K on C's site in 3C-SiC (space group F-43m) (charge +3, no free-carrier scattering, 1e20 defects/cm³) was studied in HSE06 (partly with r²SCAN force constants) + T-matrix and Boltzmann transport (remark: the same calculation in r2SCAN missed its lab check on dopants that give free carriers; the defect's scattering is probably a little low; may not be converged in the phonon mesh; from a small supercell, whose images affect the defect strongly), where its lattice thermal conductivity κL at 300 K including only the force-constant perturbation of the defect equals 214 W/mK.